Simulation summary

We ran r²SCAN on the (10-11) surface of Al7Mg6 [R-3m, No. 166] and found that its surface energy σ is 0.83 J m-2.